DFT results

formula  theory  D_calc [g/cm^3]  atomization energy per atom [eV/atom]  expt.
NaCl-type LiBr  DFT-r2SCAN  3.50  3.19  density 3464 kg/m³ (298 K), cohesive energy 622.48 kJ/mol (standard enthalpy of atomisation at 298 K)